Calculated properties

Within rev-vdW-DF2, CH3CO on CH3C/Rh(111) at a precoverage of 6.0 CH3C/nm² (slab area 1.01 × 10⁻¹⁴ cm² per cell) is found to have a shortest bond from adsorbate C to surface Rh of 1.95 Å, a shortest bond from adsorbate O to surface Rh of 2.19 Å, a C-H bond length within the adsorbate of 1.10 Å, a C-C bond length within the adsorbate of 1.51 Å and a C-O bond length within the adsorbate of 1.26 Å.